DFT results

Compound; Theory; Remark; Thermochemical threshold at 0 K [eV]
the gas-phase dissociative ionization e⁻ + SiH2(C2H4) → SiH(C2H4)⁺ (rearranged) + H + 2 e⁻; ωB97M-V//ωB97X-D3(BJ); not checked against measurements; 10.46
gas-phase ion-pair formation e⁻ + YCp2 → YCp⁺ + Cp⁻ + e⁻; r2SCAN-D4//ωB97X-D3(BJ); not checked against measurements; 7.85
dissociative electron ionisation of an isolated IrOI2 molecule giving neutral IrOI, I⁺ and 2 outgoing electrons; ωB97M-V//ωB97X-D3(BJ); "not checked against measurements; includes a large, rough spin-orbit shift; a ground state's spin is unsure; spin-contaminated"; 12.45
CoF2⁺ + OH⁻ channel in the electron-impact ion-pair dissociation of gas-phase CoF2(OH); PBE0-D3(BJ)//ωB97X-D3(BJ); not checked against measurements; 11.56
gas-phase dissociative ionization e⁻ + SnCl2(NMe3) → SnCl2⁺ + NMe3 + 2 e⁻; PBE0-D3(BJ)//ωB97X-D3(BJ); not checked against measurements; 10.99
gas-phase dissociative electron attachment e⁻ + AlH(nPr) → Al(nPr) + H⁻; PBE0-D3(BJ)//ωB97X-D3(BJ); not checked against measurements; 1.48
gas-phase dissociative electron attachment e⁻ + GeCp(OH) → GeCp⁻ (rearranged) + OH; B2GP-PLYP-D3(BJ)//ωB97X-D3(BJ); not checked against measurements; 3.72
gas-phase dissociative ionization e⁻ + TiMeF → TiF⁺ + CH3 + 2 e⁻; PBE0-D3(BJ)//ωB97X-D3(BJ); not checked against measurements; 9.66